MnCoRh2 (P4/mmm) by DFT (r2SCAN) → interband contribution to ε2 at 3 eV 15, interband contribution to ε2 at 5 eV 7.4
Sc8CAs3Se4 (R-3m) by DFT (r2SCAN) → interband contribution to ε2 at 3 eV 7.5, interband contribution to ε2 at 5 eV 9.6
Y3Pd2Zn (P-3m1) by DFT (r2SCAN) → interband contribution to ε2 at 3 eV 5.7, interband contribution to ε2 at 5 eV 9.3
Ni2Pd4As3 (Amm2) by DFT (r2SCAN) → interband contribution to ε2 at 3 eV 12, interband contribution to ε2 at 5 eV 6.7
HfZrRhCu (F-43m) by DFT (r2SCAN) → interband contribution to ε2 at 3 eV 8.7, interband contribution to ε2 at 5 eV 11
LaCu2In2 (C2/m) by DFT (r2SCAN) → interband contribution to ε2 at 3 eV 12, interband contribution to ε2 at 5 eV 7.4
Ba2BiAs2 (Immm) by r2SCAN+rVV10 → interband contribution to ε2 at 0.5 eV 9.1, interband contribution to ε2 at 0.75 eV 7.7, interband contribution to ε2 at 1 eV 11, interband contribution to ε2 at 1.25 eV 17, interband contribution to ε2 at 1.5 eV 14, interband contribution to ε2 at 2 eV 10
Sc2Mg2Ag2CdTl (P-4m2) by DFT (r2SCAN) → interband contribution to ε2 at 3 eV 18, interband contribution to ε2 at 5 eV 8.6
Sc3PdGa3 (C2/m) by DFT (r2SCAN) → interband contribution to ε2 at 0.5 eV 62, interband contribution to ε2 at 0.75 eV 50, interband contribution to ε2 at 1 eV 39, interband contribution to ε2 at 1.25 eV 31, interband contribution to ε2 at 1.5 eV 21, interband contribution to ε2 at 2 eV 14
Au5GeBi (P4/mmm) by DFT (r2SCAN) → interband contribution to ε2 at 0.5 eV 73, interband contribution to ε2 at 0.75 eV 49, interband contribution to ε2 at 1 eV 42, interband contribution to ε2 at 1.25 eV 42, interband contribution to ε2 at 1.5 eV 33, interband contribution to ε2 at 2 eV 23
Ca2YNi6Zn9 (P6/mmm) by DFT (r2SCAN) → interband contribution to ε2 at 0.5 eV 81, interband contribution to ε2 at 0.75 eV 47, interband contribution to ε2 at 1 eV 33, interband contribution to ε2 at 1.25 eV 22, interband contribution to ε2 at 1.5 eV 17, interband contribution to ε2 at 2 eV 15
YZrCu (P4/nmm) by DFT (r2SCAN) → interband contribution to ε2 at 3 eV 12, interband contribution to ε2 at 5 eV 7.5
CaAu9Bi2 (P63/mmc) by DFT (r2SCAN) → interband contribution to ε2 at 3 eV 15, interband contribution to ε2 at 5 eV 5.5
Pa2H5 (Ibam) by DFT (r2SCAN) → interband contribution to ε2 at 0.5 eV 75, interband contribution to ε2 at 0.75 eV 55, interband contribution to ε2 at 1 eV 34, interband contribution to ε2 at 1.25 eV 29, interband contribution to ε2 at 1.5 eV 21, interband contribution to ε2 at 2 eV 11
Sc3Ni (Immm) by DFT (r2SCAN) → interband contribution to ε2 at 0.5 eV 37, interband contribution to ε2 at 0.75 eV 40, interband contribution to ε2 at 1 eV 23, interband contribution to ε2 at 1.25 eV 17, interband contribution to ε2 at 1.5 eV 14, interband contribution to ε2 at 2 eV 13
Ca3Pt4Si2 (C2/m) by DFT (r2SCAN) → interband contribution to ε2 at 3 eV 10, interband contribution to ε2 at 5 eV 5.6